## 2H-Ag, biaxial ε∥ = -1%, (11-20) plane
EAM (force field) results
remark: without LO-TO splitting
highest phonon wavenumber at q = 0 (without LO–TO splitting): 180 cm^-1

## LaScNi2Sn2 in #164
r2SCAN results
volume: 20.9 A^3/atom